DFT results

Task: estimate the PBEsol result for rhombohedral In$_2$Ga$_3$AsBi$_4$ in R3m (keeping the In$_2$Al$_3$AsBi$_4$ lattice).
Answer: D(E) averaged from about 0.2 eV below to about 0.2 eV above E$_F$ 0.173 states/eV per atom

Q: What does PBEsol give for NbIrNiAl in F-43m?
A: The D(E) averaged from about 0.2 eV below to about 0.2 eV above E$_F$ is 1.107 states/eV per atom and the average Fermi velocity is 2.122 10⁵ m/s.

Q: What does r2SCAN give for Ba2N2Cl in C2/c?
A: The D(E) averaged from about 0.2 eV below to about 0.2 eV above E$_F$ is 0.446 states/eV per atom.

Q: What does LDA give for tetragonal LiYS$_2$ in I4$_1$/amd (-1.6% isotropic strain within the (001) plane)?
A: The calculated energy gap is 1.68 eV.

Q: What does BEEF-vdW give for triclinic HfSnPtSe$_3$S$_3$ in P1?
A: The average volume per atom is 26.1 Å3/atom.

Q: What does r2SCAN give for tetragonal RuPdNi$_2$ in P4/mmm (remark: doubtful: a missing or small moment may come from starting with too little spin, or none)?
A: The average volume per atom is 12.4 Å3/atom.

Q: What does WC give for cubic AgCu$_4$Sn in F$\bar{4}$3m?
A: The D(E) averaged from about 0.2 eV below to about 0.2 eV above E$_F$ is 0.393 states/eV per atom.

Q: What does LDA give for rhombohedral GeSb$_2$Se$_4$ in R$\bar{3}$m?
A: The formation energy is -0.23 eV per atom.

Q: What does HSE06 give for orthorhombic Zr$_2$V$_2$CN$_3$ in Cmmm?
A: The wavenumber of the lowest-lying optical phonon at the Brillouin zone centre (negative if imaginary) is 107.3 1/cm.

Task: estimate the PBEsol result for orthorhombic HfNb$_2$CN$_2$ in Immm (remark: without LO-TO splitting).
Answer: top zone-centre optical mode 666 1/cm

Task: estimate the r2SCAN result for trigonal YScAlN$_3$ in P3m1.
Answer: wavenumber of the lowest-lying optical phonon at the Brillouin zone centre (negative if imaginary) 146.7 1/cm, directionally averaged lattice thermal conductivity κ$_L$ at room temperature 6.849 W/m·K, lattice thermal conductivity perpendicular to the c axis at room temperature 6.889 W/m·K, c-axis component of the lattice thermal conductivity tensor at room temperature 6.770 W/m·K and isotropic average of the lattice thermal conductivity tensor at room temperature in the absence of isotopic disorder 6.850 W/m·K

Q: What does vdW-DF-cx give for orthorhombic TiNi (nitinol) in Pnma (keeping the TiIr lattice) (remark: doubtful: the average over energy may be far from the value at the Fermi level itself, and can even change the other way)?
A: The D(E) averaged from about 0.2 eV below to about 0.2 eV above E$_F$ is 1.059 states/eV per atom.

Task: estimate the r2SCAN result for orthorhombic TaNbRh$_2$Pt$_2$Zn$_2$ in C222.
Answer: average volume per atom 14.9 Å3/atom

Task: estimate the optB88-vdW result for rhombohedral TlPF$_6$ (thallium hexafluorophosphate) in R$\bar{3}$m (-0.8% isotropic strain within the (0001) plane).
Answer: calculated energy gap 5.84 eV

Q: What does PET-OMat-S (machine-learned potential) give for orthorhombic Zr$_2$NbTaN$_4$ in Pmm2?
A: The wavenumber of the lowest-lying optical phonon at the Brillouin zone centre (negative if imaginary) is 121.3 1/cm.

Task: estimate the r2SCAN+SOC result for tetragonal KIn$_4$ in I4/mmm.
Answer: average volume per atom 29.9 Å3/atom